DFT results

NbSeSH (R3m)
functional: DFT-r2SCAN
calculated smallest valence-to-conduction band gap at the same k-point: 2.351 eV

Al5InP2As4 (P3m1)
functional: DFT-HSE06
calculated smallest valence-to-conduction band gap at the same k-point: 2.045 eV
reciprocal of the direction-averaged inverse hole effective mass: 0.309 m₀